Computed values

Crystal	Symmetry	Method	Result	measured
AgIn2SbBr6	Fm-3m	r2SCAN+rVV10	density 4.71 g/cm³; energy above competing phases 226 meV/atom; cohesive energy 2.59 eV/atom	-
LiNi2Si	Fm-3m	r²SCAN	density 6.13 g/cm³; cohesive energy 4.37 eV/atom; states at Fermi level 0.54 per eV per atom	-
PbZrCl2	P-6m2	r2SCAN+rVV10	density 5.85 g/cm³; energy above competing phases 149 meV/atom; cohesive energy 4.31 eV/atom; states at Fermi level 0.23 per eV per atom	-
Mg2Tl	Pnma	r²SCAN	density 6.11 g/cm³; energy above competing phases -2 meV/atom; cohesive energy 1.89 eV/atom; states at Fermi level 0.34 per eV per atom	Mg2Tl (Fe2P type, P-62m): density 6.05 g/cm³ (powder, X-ray density)